Computed values

When the reaction Si4H10(g) → Si2H5* + Si2H5* (dissociative adsorption) at two neighbouring rebonded atoms at a step's foot (bare Si and bare Si) on otherwise H-covered Si(001)-2×1 with rebonded SB steps (4.73 nm² cell) is calculated with r²SCAN+rVV10 (remark: this method missed its lab check on barriers; a barrierless path may exist; a lower path may exist), the transition-state energy relative to the adsorbed state is 0.32 eV, the ΔE‡ measured from the infinitely separated reactants is -0.37 eV, the reverse barrier is 2.43 eV and the overall reaction barrier, maximum energy rise from any state to a subsequent state is 0.32 eV. We ran ωB97M-V//r²SCAN+rVV10 on the reaction O-H* + (O)2ZrCl2* → (O)3ZrCl* + HCl (later ligand exchange; following O-H* + ZrCl4 → O-ZrCl3* + HCl and then O-H* + O-ZrCl3* → (O)2ZrCl2* + HCl; the grafted Zr is bonded to two O and one OH of the surface) on amorphous SiO2 with 4.1 OH groups per square nanometer (1.45 nm² cell) (remark: r2SCAN+rVV10 missed its lab check on barriers; one patch of a glass that a learned potential made) and found that its ΔE‡ is 0.94 eV, its activation energy of the reverse reaction starting from the adsorbed products is 0.19 eV and its Ea,overall incl. desorption (largest energy increase from any state to a later one) is 1.26 eV.